When Bi2MgTiO6 (R3) is calculated with r²SCAN, the highest polar LO phonon frequency is 711 cm^-1.
When purpurite (MnPO$_4$) is calculated with r2SCAN+U and HSE06, the highest polar LO phonon frequency is 1212 cm^-1.
When CaSn(PO$_4$)$_2$ (C2/c) is calculated with r²SCAN, the highest polar LO phonon frequency is 1226 cm^-1.
When CaMg2AsP (P3m1) is calculated with r²SCAN, the highest polar LO phonon frequency is 363 cm^-1.
We ran r2SCAN and r2SCAN+rVV10 on SeS (C2) and found that its highest polar LO phonon frequency is 421 cm^-1.
We ran r²SCAN on Li$_2$SiO$_3$ (Cmc2$_1$) and found that its highest polar LO phonon frequency is 1147 cm^-1.
We ran r2SCAN and r2SCAN+rVV10 on Cd$_2$ZnTe$_2$Se (Cmc2$_1$) and found that its highest polar LO phonon frequency is 223 cm^-1.
When KSbP$_2$Se$_6$ (P2$_1$) is calculated with r2SCAN and r2SCAN+rVV10, the highest polar LO phonon frequency is 529 cm^-1.